DFT results

Compound  Space group  Method  Result
Li₂ZnGeS₄  Pc  DFT-r2SCAN  effective mass of electrons along the ab-plane normal 0.67 mₑ; electron effective mass along the a axis 1.1 mₑ; electron effective mass along b 2.8 mₑ
ZrCo₆Zn₆  Immm  DFT-r2SCAN  shortest Co–Co distance 2.41 Å; nearest-neighbour Co–Zn distance 2.48 Å; shortest Zn–Zn distance 2.56 Å; nearest-neighbour Zr–Zn distance 2.84 Å